First-principles data

When V_O plus 2 N replacing 2 neighboring O, near the a-HfO₂/a-In₂O₃ heterointerface (in the amorphous In₂O₃, 0.6 Å away from interface 1) is calculated with TASK (remark: one site in one model; one charge is only metastable; the glass itself may hold the carrier; includes a wider rearrangement of the stack; the same calculation in HSE06 missed its lab check), the (+1/0) charge transition level above the VBM of amorphous In₂O₃ is 2.04 eV, the (0/-1) charge transition level above the VBM of amorphous In₂O₃ is 2.91 eV and the (0/-2) charge transition level above the VBM of amorphous In₂O₃ is 2.54 eV.